Calculated properties

compound; system; method; remark; result
metal-ferroelectric-metal stack of (001)-oriented P4mm PbTiO₃ and Pt(001) electrodes at zero bias; 17 cation planes thick, ending in TiO2, fcc Pt strained to fit the film, abrupt single-domain model, with Sn in place of all the outermost cations at its top interface, polarized toward the top interface; r2SCAN+rVV10; not checked against measurements; "out-of-plane strain in the film's middle (relative to the bulk at the same in-plane lattice) 2.3 %; mean out-of-plane polar cation-anion offset in the bulk 0.41 Å"
bond cleavage in Mo(NH₃)Br₄* yielding Mo(NH₂)Br₄* and H* on the Mo/N-terminated (001) facet of β-phase Mo₂N; -; r2SCAN+rVV10//rev-vdW-DF2; "this method puts whole depositions too far uphill; may include the slab's own magnetism"; reaction energy (each species adsorbed separately) -0.21 eV
ion-pair dissociation of gaseous FeS into Fe⁺ and S⁻ by electron impact; -; B2GP-PLYP-D3(BJ)//ωB97X-D3(BJ); "not checked against measurements; a ground state's spin is unsure"; thermochemical threshold energy at 0 K 8.64 eV
gaseous Sr(acac)2; acac: acetylacetonato; PBE0-D3(BJ); -; "Sr-O distance (centre to ligand) 2.374 Å; intrinsic atomic orbital charge on the central Sr 1.84 e; Bader charge on the central Sr 1.71 e"
reaction Ru(MeCp)2(g) + 12 H2(g) → Ru(s) + 5/2 C2H4(g) + 7 CH4(g); -; ωB97M(2) with measured sublimation enthalpies; the same calculation in ωB97M-V missed its lab check; reaction enthalpy at 298 K -5.51 eV
clean (111) facet of bixbyite-structured In₂O₃; "surface O atom (bonded to 3 In, and to Si of the adsorbate; 0.1 Å above the adsorbate-free surface's top heavy atom) beside the adsorbed product of the step SiMe3(NMe2) → SiMe3* + NMe2*, adsorbed at an areal density of 0.56/nm²"; HSE06 ΔSCF on r2SCAN+rVV10 geometries; "its lab check passed, but had no case like this; the product may have lower forms"; "core-level O 1s binding energy (from the vacuum level of the adsorbate-free surface, calibrated to one measured line) 536.08 eV; core-level O 1s binding-energy shift (relative to the substrate's own line) 1.18 eV"
chlorinated m-HfO₂(1̄11), Cl areal density 9.2 × 10¹⁴ cm⁻²; reaction Hf(py)* + pyridine(g) → Hf(py)2* (py = pyridine) at a top Hf atom (originally bonded to 4 O and 3 Cl), in-plane supercell area: 1.31 nm2; r2SCAN+rVV10; "not checked against measurements; a state may be metastable; crowded by its periodic images; includes the strain of a crowded layer; may include a rearrangement of the surface"; reaction energy of the ligand's uptake -0.81 eV
cleavage of chlorine from surface-bound SiClF₂, with SiF₂ and Cl both staying adsorbed, on TaSi₂(101̄2) terminated by silicon; -; harmonic transition-state theory on rev-vdW-DF2; this method missed its lab check on barriers; "log10 of the forward rate constant in s⁻¹ (200 °C) 10.1; log10 of the forward rate constant in s⁻¹ (300 °C) 10.5; log10 of the forward rate constant in s⁻¹ (400 °C) 10.8; log10 of the backward rate constant in s⁻¹ (300 °C, per site at unit coverages) 9.2"
amorphous Al₂O₃ with 7.2 OH groups/nm²; Al atom (bonded to C and 2 Cl, and to O of the surface) of intact adsorbed AlMeCl2, adsorbed at an areal density of 0.90/nm²; PBEsol ΔSCF on r2SCAN+rVV10 geometries; "its lab check passed, but had no case like this; one small patch, and a learned potential made the glass; the surface is metastable, as it has a lower form; its calibration, in a metal, may not carry over"; core-level Al 2p3/2 binding energy (from the vacuum level of the adsorbate-free surface, calibrated to one measured line) 79.35 eV
adsorbed Sc atom on Al-terminated ScAl(100) (CsCl type); without reconstruction, thermodynamically most stable termination; r2SCAN + transition-state theory with r2SCAN vibrations; "this method missed its lab check on pure metals' adatoms; its lowest form is Sc on Al's site plus Al adatom; uses lower magnetic states in which it wasn't relaxed"; "log10 of the defect's own diffusion coefficient in cm²/s at 300 °C -9.7; log10 of the surface mass-transport diffusivity δD in cm³/s at 100 °C (stoichiometric crystal) -29.4; log10 of the surface mass-transport diffusivity δD in cm³/s at 300 °C (stoichiometric crystal) -22.5; log10 of the surface mass-transport diffusivity δD in cm³/s at 400 °C (stoichiometric crystal) -20.5"
gaseous GeCl3(SMe); name: trichloro(methanethiolato)germane; binary-encounter-Bethe (BEB) theory on Hartree-Fock orbitals with an ωB97M-V threshold; not checked against measurements; "total electron-impact ionization cross section at 70 eV 17.7 Å²; total electron-impact ionization cross section at 100 eV 17.0 Å²; total electron-impact ionization cross section at 200 eV 13.1 Å²; total electron-impact ionization cross section at 500 eV 7.47 Å²; total electron-impact ionization cross section at 1000 eV 4.47 Å²"
amorphous InGaZnO4 of low density (5.53 g/cm³); "Zn atom (bonded to 4 O; 3.62 Å from the defect) at an O vacancy (charge 0; the missing O was bonded to 1 In, 1 Ga and 2 Zn; nearest metals In at 1.9 Å, Zn at 2.0 Å, Zn at 2.2 Å, Ga at 2.3 Å and Zn at 3.6 Å)"; r²SCAN; "not checked against measurements; a learned potential made the glass; with the core hole its sign may differ"; "initial-state Zn 1s binding-energy shift (relative to its element's mean in the defect-free film) 0.08 eV; initial-state Zn 1s binding-energy shift (relative to the same atom without the defect) 0.20 eV"